Simulation summary

An O atom (bonded to 3 Ga; 3.40 Å from the defect) at interstitial H (charge +1; as a hydroxyl; nearest metals Ga at 2.4 Å, Ga at 2.5 Å, Zn at 2.8 Å, Zn at 2.8 Å and Ga at 3.0 Å) in a-GaZnO (Ga:Zn = 1:1) was studied in r2SCAN (remark: such values missed their lab check; a learned potential made the glass), where its ¹⁷O NMR quadrupolar coupling parameter C_Q equals 5.00 MHz and its electric-field-gradient (EFG) asymmetry η equals 0.09.
Within ωB97M(2)//PBE0-D3(BJ), the gas-phase reaction CH2CNCCH → CH2CN + CHC (remark: not checked against measurements) is found to have a reaction enthalpy at 298 K of 357.8 kJ mol⁻¹.
The Lu_Hf–Si_Hf complex in m-HfO₂ (charge 0, spin 1/2, about C1 symmetry, nucleus: Hf with 7 O at 2.02 to 2.27 Å, 2.12 Å from the atom with the most spin) was studied in PBEsol on HSE06 geometries (remark: a lower, rearranged state exists), where its local spin population from Voronoi analysis equals -0.010 electrons.
the NiAl(110)-supported Sn_3 cluster (bare support) (most favorable adsorption geometry found, cluster unreacted with the surface) was studied in r2SCAN+rVV10 (remark: this method missed its lab check), where its per-atom dissociation energy of the supported cluster into isolated adatoms equals 0.16 eV, its adatom detachment energy (one atom, final state an isolated adatom) equals 0.25 eV and its average binding energy per atom of the supported cluster, free-atom reference (positive = bound) equals 4.03 eV.
Within HSE06-D3(BJ)//r2SCAN+rVV10, the ligand transfer F* + B(CH3)3 → CH3* + BF(CH3)2, which hands CH3 to a top Al atom (originally bonded to 2 O and 2 F) on fluorinated α-Al2O3(0001), with 10.2 F per nm² (1.37 nm² cell) (remark: not checked against measurements; the starting site has a lower form) is found to have an energy of the most strongly bound state found relative to the separated reactants of -0.78 eV and a reaction energy from the most strongly bound state found to the separated products of 0.80 eV.
The band of the O-H stretch of weakly hydrogen-bonded OH bonded to two Zr (one mode per cell) at the reacting site after the step O-H* + MoO2Cl2 → O-MoO2Cl* + HCl on hydroxylated m-ZrO₂(001) surface at a bridging OH coverage of 7.5 nm⁻² (computational cell 1.1 nm² in area) was studied in PBEsol (remark: not checked against measurements; the product may have lower forms), where its integrated IR absorption intensity per cell, polarised along the surface normal equals 43 km/mol.
the formation of H₂SO₄ and SiH₂(OH)(OSiH₃) from S(O)₂(OH)(OOH) and SiH₂(OH)(SiH₃) in aqueous solution (undissociated solutes at 1 mol L⁻¹ in pure water, no explicit solvent molecules) was studied in ωB97M-V/C-PCM//B3LYP-D4 (remark: checked against only a few measurements), where its reaction free energy at 25 °C equals -560.4 kJ mol⁻¹.
Within HSE06, Mg_Hf in an amorphous-HfO₂ stack with TiN(001) electrodes on both sides (N = 8.6×10¹³ cm⁻², 2.4 Å from the electrode's outermost plane at interface 1, site with 1 N and 5 O bonds) (remark: one site in one model; only its sign was checked against measurements) is found to have a ΔΦ_e, positive for increasing effective work function of 0.27 eV.